First-principles data

Compound, Space group, System, Method, Computed Eg [eV], measured
TlLaO2, #166, -, hybrid DFT (HSE06), 2.8, -
betaII-lithium zinc orthosilicate, -, -, DFT (r2SCAN), 4.6, -
Li3BN2, C2/m, -, hybrid DFT (HSE06), 4.3, -
K2BeSiSe4, #121, -, DFT (r2SCAN), 3.1, -
yttrium oxyselenide, #164, -, HSE06+D3, 3.2, -
SrPb(CO3)2, #160, -, hybrid DFT (HSE06), 4.8, -
BaCN2, I4/mcm, start: r²SCAN, GW (G₀W₀@r²SCAN), 4.7, -
Hg3Sb2O2F8, P-1, -, hybrid DFT (HSE06), 1.9, -
calcium bromide chloride, #31, -, G0W0 with spin-orbit coupling, 6.8, -
Ti4MoTe4, #87, -, DFT (PBEsol), 0.0, -
RbCaIrH6, #216, -, evGW0, 5.5, -
HfI2, #11, -, hybrid DFT (HSE06), 0.8, -
Cs2TlSbI6, #87, -, an optimally tuned hybrid with spin-orbit coupling, 1.3, -
zinc diiodide, #122, -, DD-r²SCANH with spin-orbit coupling, 4.5, ZnI2 (I41/acd): band gap 4.75 eV
LiGaF4, #65, NSP calculation, DFT (r2SCAN), 6.6, -
Ce2N2S, #164, -, DFT (r2SCAN), 1.1, -